DFT (r2SCAN) predicts that Ta substituting for Hf in Sc5HfCu4 [P4/mmm] (1 in 4) has an a of 3.204 Å, a c of 17.58 Å, an average distance from the impurity site to the 12 nearest atoms of 3.163 Å and a relative variation of the volume per atom of -0.938 %.
DFT (r2SCAN) gives Sb substituting for Ge (site 4 of 7) in SnGe5 [Pmm2] (1 in 20) an a of 4.179 Å, a lattice parameter b of 12.49 Å, a c of 5.882 Å, an average distance from the impurity site to the 4 nearest atoms of 2.666 Å and a relative variation of the volume per atom of 3.273 %.
DFT (r2SCAN) gives an In dopant on a Mg site (InMg) (4-fold site) in Mg4RbSb3 [R-3m, no. 166] (site fraction 1/16) an a of 4.770 Å, a c of 38.68 Å, an average distance from the impurity site to the 4 nearest atoms of 2.979 Å and a relative variation of the volume per atom of 0.820 %.
DFT (r2SCAN) predicts that an Al dopant on a Mg site (AlMg) (site 3 of 3) in ZnMg5O6 [R3, no. 146] (site fraction 1/20) has an a of 5.663 Å, a c of 15.34 Å, an average distance from the impurity site to the 4 nearest atoms of 1.800 Å and a relative variation of the volume per atom of 0.298 %.
DFT (r2SCAN) gives GaTi3C [C2/m, no. 12] an a of 10.64 Å, a lattice parameter b of 3.113 Å, a c of 8.849 Å, a calculated density of 5.270 g cm⁻³, an average nearest-neighbour interatomic distance of 2.176 Å and a lattice angle β of the conventional cell of 104.4 deg.
DFT (r2SCAN) predicts that an Al dopant on a Fe site (AlFe) (site 2 of 4) in Fe8TiY3 [Cm, no. 8] (site fraction 1/24) (remark: doubtful) has an a of 8.895 Å, a lattice parameter b of 5.133 Å, a c of 8.907 Å, an average distance from the impurity site to the 6 nearest atoms of 2.665 Å and a relative variation of the volume per atom of 1.004 %.
DFT (PBEsol) gives a Sb dopant on a Se site (SbSe) (site 2 of 2) in Pb7S3Se2Te2 [P1, no. 1] (site fraction 1/4) an a of 4.305 Å, a lattice parameter b of 9.710 Å, a c of 10.62 Å, an average distance from the impurity site to the 6 nearest atoms of 3.068 Å and a relative variation of the volume per atom of 0.400 %.
DFT (r2SCAN) gives a P dopant on a Sn site (PSn) in scrutinyite-type SnO2 (site fraction 1/8) an a of 4.688 Å, a lattice parameter b of 5.675 Å, a c of 5.188 Å, an average distance from the impurity site to the 6 nearest atoms of 1.778 Å and a relative variation of the volume per atom of -3.091 %.
DFT (r2SCAN) predicts that Al13BeP4As10 [C2, no. 5] has an a of 5.585 Å, a lattice parameter b of 39.13 Å and a c of 5.585 Å.
DFT (r2SCAN) gives O substituting for F (6-fold site) in Cs2RbTiF6 [I4/m] (1 in 18) an a of 6.533 Å, a c of 9.321 Å, an average distance from the dopant site to its nearest neighbor of 1.707 Å and a relative variation of the volume per atom of -0.563 %.
DFT (r2SCAN) gives a Ta dopant on a Mo site (TaMo) in A15 Mo3Si [Pm-3n, no. 223] (site fraction 1/24) an a of 4.892 Å, an average distance from the impurity site to the 14 nearest atoms of 2.851 Å and a relative variation of the volume per atom of 0.464 %.
DFT (r2SCAN) gives AlIn2N2As [P3m1, no. 156] an a of 3.680 Å and a c of 9.023 Å.
DFT (r2SCAN) gives PdRbF6 [R-3m, no. 166] an a of 7.650 Å, a c of 7.485 Å, a calculated density of 4.017 g cm⁻³, an average nearest-neighbour interatomic distance of 2.007 Å and a shortest interatomic contact of 1.879 Å.
DFT (r2SCAN) predicts that a vanadium dopant on a Sc site (next to 4 As and 2 Se) in Sc5As2Se2 [Cmce, no. 64] (site fraction 1/20) has an a of 13.47 Å, a lattice parameter b of 7.185 Å, a c of 7.190 Å, an average distance from the impurity site to the 6 nearest atoms of 2.697 Å and a relative variation of the volume per atom of -1.304 %.
r2SCAN+D3(BJ) gives Sn2Hf3Se5Te5 [P1, no. 1] an a of 3.877 Å, a lattice parameter b of 6.628 Å and a c of 17.09 Å.
DFT (r2SCAN) gives B substituting for C (next to 3 Mo and 3 Ti) in Ti5Mo3C2N2 [C2] (1 in 6) an a of 5.906 Å, a lattice parameter b of 8.677 Å, a c of 5.956 Å, an average distance from the impurity site to the 6 nearest atoms of 2.136 Å and a relative variation of the volume per atom of 0.473 %.